Simulation summary

## tetragonal WCrS$_6$ [P4/nmm]
LAK results
DOS within ~0.4 eV of E$_F$: 0.528 states/eV per atom
spin polarization near E$_F$: 60.81 %
highest spin moment of any atom: 1.579 μ_B

## Ca4Al4P4CN3 [I4mm]
HSE results
DOS within ~0.4 eV of E$_F$: 0.215 states/eV per atom

## MnIrZn4 [C2/m], +1% uniaxial strain along [100]
GGA-PBEsol results
DOS within ~0.4 eV of E$_F$: 0.358 states/eV per atom
highest spin moment of any atom: 3.514 μ_B
energy difference ΔE with respect to the unstrained lattice: 0.742 meV atom⁻¹
uniaxial stress (tension positive): 1.778 GPa

## tetragonal Ni$_{12}$AlSi$_3$ [P4/mmm]
mBEEF results
DOS within ~0.4 eV of E$_F$: 0.682 states/eV per atom

## Nb$_2$Co$_3$Si Laves phase
optB88-vdW results
DOS within ~0.4 eV of E$_F$: 1.148 states/eV per atom

## trigonal Sn$_5$Si$_{10}$C [P3m1]
GGA-PBEsol results
DOS within ~0.4 eV of E$_F$: 0.186 states/eV per atom

## hexagonal HfNi$_6$Ge$_6$ [P6/mmm]
optB88-vdW results
DOS within ~0.4 eV of E$_F$: 0.620 states/eV per atom

## tetragonal CoAu$_7$ [I4/mmm]
BEEF-vdW results
DOS within ~0.4 eV of E$_F$: 0.515 states/eV per atom
highest spin moment of any atom: 1.866 μ_B

## FeIr3 [Pm-3m], +2.25% uniaxial strain along [110], other dimensions held
GGA-PBEsol results
DOS within ~0.4 eV of E$_F$: 1.121 states/eV per atom
highest spin moment of any atom: 2.396 μ_B
energy difference ΔE with respect to the unstrained lattice: 11.65 meV atom⁻¹
uniaxial stress (tension positive): 11.99 GPa

## monoclinic Y$_4$In$_2$O [P2$_1$/m], +2% biaxial strain parallel to (001), zero out-of-plane strain
SOGGA11 results
DOS within ~0.4 eV of E$_F$: 0.577 states/eV per atom

## Sr2AgHgBi2 [P3m1]
GGA-PBEsol results
DOS within ~0.4 eV of E$_F$: 0.305 states/eV per atom

## tetragonal NbWFe$_2$Co$_8$ [P$\bar{4}$m2], (100) biaxial strain, ε = +1.5%
r²SCAN results
DOS within ~0.4 eV of E$_F$: 1.046 states/eV per atom
spin polarization near E$_F$: -49.96 %
highest spin moment of any atom: 2.946 μ_B